At the hybrid DFT (HSE06) level, (C2H6)(CH4)(HCl)2(PBrF2) in P1 shows a theoretical bandgap energy of 6.2 eV.